First-principles data

crystal & space group & method & V/N [Å^3/atom] \\
\hline
La₃O₄At & P4/mmm & SG4 & 20.6 \\